Crystal; Space group; Case; Functional; Remark; Result
added Ca atom in a-Si4O5N2; -; q = 0, average of the lowest-energy sites of the cells; DFT-r2SCAN; a learned potential made the glass; "electrons lost by Ca according to Bader charge analysis 1.65 e; total magnetic moment 0 Bohr magnetons"
isolated calcium atom on a free-standing hexagonal BN monolayer with a single boron vacancy; -; relaxed adsorption geometry; r2SCAN+rVV10; -; "electrons lost by Ca according to Bader charge analysis 1.50 e; Hirshfeld moment on Ca 0.02 Bohr magnetons; total magnetic moment 1 Bohr magnetons; d_min(Ca–N) 2.13 Å"
CaF2; Fm-3m, No. 225; Ca-site La, charge +1, atom: Ca with 8 F at 2.31 to 2.40 Å, 3.9 Å from the defect; DFT-r2SCAN; -; "net Bader charge on Ca in the ground state 1.69 e; shift in the QTAIM atomic charge of Ca from its value in the defect-free crystal 0.00 e"
extra calcium atom in a bond-switched, ordinary-density glassy SiO2 model; -; q = 0, average of the lowest-energy sites of the cells; DFT-r2SCAN; the glass is a bond-switching model; "electrons lost by Ca according to Bader charge analysis 1.60 e; total magnetic moment 0 Bohr magnetons"